Calculated properties

We ran r2SCAN+rVV10 on the (105) facet of NaSn$_3$Se$_4$ (space group I4/mmm, #139) and found that its electron work function is 4.50 eV. We ran r2SCAN+rVV10 on the (113) facet of HoZnIn$_5$ (space group P4/mmm, #123) and found that its electron work function is 4.09 eV. We ran r2SCAN on the (311) facet of Cu$_2$HfGa (space group Fm$\bar{3}$m, #225) and found that its electron work function is 4.22 eV. We ran r2SCAN on the (010) facet of Mn$_2$Fe$_3$Al$_3$ (space group Immm, #71) and found that its electron work function is 4.42 eV. We ran r2SCAN on the (010) facet of Y$_3$AsSe$_2$ (space group Immm, #71) and found that its electron work function is 2.68 eV. We ran r2SCAN on the (310) facet of ZrFe$_3$ (space group Pm$\bar{3}$m, #221) and found that its electron work function is 3.72 eV. We ran r2SCAN on the (01$\bar{1}$5) facet of Ta$_2$Fe$_3$Ge (space group R$\bar{3}$m, #166) and found that its electron work function is 4.21 eV. We ran r2SCAN on the (21-30) surface of Hf2RuAl3 (space group P63/mmc) and found that its electron work function is 3.99 eV. We ran PBEsol on the (0001) facet of NaCd$_2$ (space group P6/mmm, #191) and found that its electron work function is 2.73 eV. When the (10-10) surface of ZrNbGa (space group P63/mmc) is calculated with r2SCAN, the electron work function is 3.75 eV. When the (310) surface of Sr2PdAl2 (space group C2/c) is calculated with r2SCAN, the electron work function is 3.12 eV. When the (101) facet of Zr$_2$Co$_3$Ge$_4$ (space group Cmce, #64) is calculated with r2SCAN, the electron work function is 4.31 eV. When the (011) facet of W$_2$FeB$_2$ (space group Immm, #71) is calculated with r2SCAN, the electron work function is 4.23 eV. When the (130) surface of η-AuSn4 (space group Ccce) is calculated with r2SCAN, the electron work function is 4.14 eV. We ran r2SCAN on the (11-22) surface of Sc5Ge3 (space group P63/mcm) and found that its electron work function is 3.52 eV. We ran r2SCAN on the (013) facet of Sr$_3$Cu$_4$Ge$_4$ (space group Immm, #71) and found that its electron work function is 2.99 eV.